DFT results

Zr diffusion along the coincident-site Cu(111)/Al2O3(0001) heterointerface (Al-terminated α-Al2O3), 13:4 supercell match, relative rotation 13.9°, with the strain (-4.2% and -4.2%) applied to Al2O3 / DFT (r2SCAN) (remark: this method missed its lab check; an idealized interface; metastable, as the host can rebuild around the defect; the cell's two interfaces act on each other across the thin layer) / Zr interstitial/interstitialcy migration energy, [-101] direction 1.50 eV / Zr interstitial/interstitialcy migration energy, [1-21] direction 1.50 eV